MgHgTe2 [R3m] | r2SCAN with spin-orbit coupling | split-off energy of the valence edge in r2SCAN 0.725 eV | spin splitting at the valence edge in r2SCAN 0.000 meV | linear coefficient of the valence edge's spin splitting in r2SCAN 0.05 eV Å | share of Rashba's pattern in the valence edge's spins in r2SCAN 0.00 % | spin splitting at the conduction edge in r2SCAN 11 meV
Be2TeSe [I-42d] | r2SCAN with spin-orbit coupling | split-off energy of the valence edge in r2SCAN 0.698 eV | spin splitting at the valence edge in r2SCAN 0.000 meV | linear coefficient of the valence edge's spin splitting in r2SCAN 0.06 eV Å | share of Rashba's pattern in the valence edge's spins in r2SCAN 0.00 % | share of the valence edge's spins on one axis in r2SCAN 50 %
LiAlTe₂ [I-42d, tetragonal] | r2SCAN with spin-orbit coupling | split-off energy of the valence edge in r2SCAN 0.852 eV | spin splitting at the valence edge in r2SCAN 6 meV | linear coefficient of the valence edge's spin splitting in r2SCAN 0.20 eV Å | share of Rashba's pattern in the valence edge's spins in r2SCAN 0.00 % | share of the valence edge's spins on one axis in r2SCAN 50 %
defect chalcopyrite HgIn₂Te₄ [I-4, tetragonal] | r2SCAN with spin-orbit coupling | split-off energy of the valence edge in r2SCAN 0.802 eV | spin splitting at the valence edge in r2SCAN 0.000 meV | linear coefficient of the valence edge's spin splitting in r2SCAN 0.17 eV Å | share of Rashba's pattern in the valence edge's spins in r2SCAN 0.00 % | spin splitting at the conduction edge in r2SCAN 0.000 meV
Na2HfSe3 [C2/m] | r2SCAN with spin-orbit coupling | split-off energy of the valence edge in r2SCAN 0.472 eV | spin splitting at the valence edge in r2SCAN 0.000 meV | linear coefficient of the valence edge's spin splitting in r2SCAN 0.00 eV Å | share of Rashba's pattern in the valence edge's spins in r2SCAN 0.00 % | spin splitting at the conduction edge in r2SCAN 0.000 meV